Relaxed structures from a DFT study of these cases:
- Zr in place of one Ti atom in the top plane of the Ti(0001) surface
- Zr in place of one Ti atom 2.2 Å below the Ti(0001) surface
- Zr in place of one Ti atom 4.5 Å below the Ti(0001) surface

They can include metastable forms, forms that only their symmetry keeps from distorting, and reference structures, such as a clean host or a free molecule. Many lattices were held, and may come from another functional. Learned potentials proposed many of the starting structures, and made any amorphous part.

A slab (41 Ti and 1 Zr atoms), relaxed in rev-vdW-DF2 with the first 14 atoms held:
42
Lattice="7.7096 0 0 -3.8548 6.6767 0 0 0 25" pbc="T T F"
Ti 6.058 0.318 5.5
Ti 1.101 1.272 5.5
Ti 3.855 2.225 5.5
Ti -1.101 3.179 5.5
Ti 1.652 4.133 5.5
Ti 4.405 5.087 5.5
Ti -0.551 6.041 5.5
Ti 4.406 0.636 7.805
Ti -0.551 1.59 7.805
Ti 2.203 2.543 7.805
Ti 4.956 3.497 7.805
Ti 0 4.451 7.805
Ti 2.753 5.405 7.805
Ti -2.203 6.359 7.805
Ti 6.055 0.316 10.143
Ti 1.1 1.277 10.143
Ti 3.86 2.226 10.143
Ti -1.101 3.18 10.134
Ti 1.657 4.133 10.143
Ti 4.405 5.092 10.143
Ti -0.554 6.038 10.143
Ti 4.412 0.622 12.427
Ti -0.578 1.589 12.426
Ti 2.215 2.558 12.426
Ti 4.969 3.525 12.425
Ti 0.017 4.43 12.425
Ti -2.218 6.364 12.427
Ti 2.755 5.408 12.456
Ti 1.119 1.344 14.744
Ti 3.907 2.182 14.744
Ti -0.616 6.026 14.744
Ti 6.084 0.235 14.839
Ti -1.1 3.184 14.777
Ti 1.718 4.203 14.838
Ti 4.318 5.114 14.839
Ti 4.396 0.58 16.915
Ti -0.556 1.563 16.913
Ti 2.264 2.572 16.914
Ti 4.932 3.526 16.913
Ti 0.034 4.469 16.912
Ti -2.251 6.406 16.913
Zr 2.755 5.413 17.519

A slab (41 Ti and 1 Zr atoms), relaxed in rev-vdW-DF2 with the first 14 atoms held:
42
Lattice="7.7096 0 0 -3.8548 6.6767 0 0 0 25" pbc="T T F"
Ti 6.058 0.318 5.5
Ti 1.101 1.272 5.5
Ti 3.855 2.225 5.5
Ti -1.101 3.179 5.5
Ti 1.652 4.133 5.5
Ti 4.405 5.087 5.5
Ti -0.551 6.041 5.5
Ti 4.406 0.636 7.805
Ti -0.551 1.59 7.805
Ti 2.203 2.543 7.805
Ti 4.956 3.497 7.805
Ti 0 4.451 7.805
Ti 2.753 5.405 7.805
Ti -2.203 6.359 7.805
Ti 6.065 0.31 10.141
Ti 1.101 1.28 10.141
Ti 3.854 2.227 10.137
Ti -1.112 3.174 10.141
Ti 1.654 4.129 10.137
Ti 4.4 5.084 10.137
Ti -0.552 6.039 10.156
Ti 4.424 0.653 12.418
Ti 2.214 2.532 12.439
Ti 4.952 3.511 12.439
Ti 0.003 4.419 12.418
Ti 2.736 5.394 12.439
Ti -2.235 6.364 12.418
Ti -0.554 1.586 12.453
Ti 6.1 0.344 14.824
Ti 1.044 1.296 14.823
Ti 3.88 2.261 14.803
Ti -1.108 3.118 14.823
Ti 1.665 4.081 14.802
Ti 4.349 5.089 14.802
Zr -0.557 6.037 14.92
Ti 2.225 2.479 16.967
Ti 4.985 3.549 16.967
Ti 2.678 5.404 16.966
Ti 4.49 0.756 17.063
Ti -0.558 1.585 17.075
Ti 0.055 4.305 17.061
Ti -2.365 6.372 17.061

A slab (41 Ti and 1 Zr atoms), relaxed in rev-vdW-DF2 with the first 14 atoms held:
42
Lattice="7.7096 0 0 -3.8548 6.6767 0 0 0 25" pbc="T T F"
Ti 6.058 0.318 5.5
Ti 1.101 1.272 5.5
Ti 3.855 2.225 5.5
Ti -1.101 3.179 5.5
Ti 1.652 4.133 5.5
Ti 4.405 5.087 5.5
Ti -0.551 6.041 5.5
Ti 4.406 0.636 7.805
Ti -0.551 1.59 7.805
Ti 2.203 2.543 7.805
Ti 4.956 3.497 7.805
Ti 0 4.451 7.805
Ti 2.753 5.405 7.805
Ti -2.203 6.359 7.805
Ti 6.026 0.284 10.12
Ti 1.145 1.262 10.12
Ti 3.878 2.233 10.148
Ti -1.116 3.223 10.12
Ti 1.645 4.109 10.148
Ti 4.386 5.104 10.148
Ti -0.552 6.041 10.135
Ti 4.358 0.622 12.468
Zr -0.552 1.592 12.482
Ti 2.252 2.539 12.468
Ti 4.935 3.544 12.468
Ti 0.008 4.5 12.468
Ti 2.723 5.365 12.468
Ti -2.169 6.327 12.468
Ti 3.896 2.242 14.845
Ti 1.64 4.086 14.845
Ti 4.367 5.117 14.845
Ti 6.003 0.262 14.879
Ti 1.173 1.254 14.88
Ti -1.128 3.252 14.881
Ti -0.554 6.041 14.852
Ti 4.378 0.654 17.025
Ti -0.553 1.589 16.954
Ti 2.222 2.541 17.03
Ti 4.942 3.519 17.031
Ti 0.025 4.464 17.025
Ti 2.737 5.386 17.029
Ti -2.209 6.327 17.025
